First-principles data

transition-state theory on rev-vdW-DF2//r2SCAN+rVV10 gives the reaction Hf(NMe2)4 → C8H23HfN4* + H* (by C-H scission; Hf(NMe2)4 = tetrakis(dimethylamido)hafnium) on bare Ru(0001) surface (lateral cell area 1.01 nm², under 10 Pa of gas) (remark: this method missed its lab check on sticking probabilities; crowded by its periodic images) an Arrhenius activation energy E_a with the adsorbed state as initial state, T = 250 °C of 0.30 eV, a log10 of the rate constant from the adsorbed state in s⁻¹ at 250 °C of 10.3, a lg(k_rev/s⁻¹), T = 250 °C of 4.6 and a log10 of the reaction probability at 250 °C of 0.0.